Formula; Space group; Theory; Small-sphere absorption in water over the 400–700 nm range [μm²/μm³]; Small-sphere absorption in water over the 700–1350 nm range [μm²/μm³]
Ga2AuCa2; C2/m, monoclinic; r2SCAN meta-GGA; 25; 6.7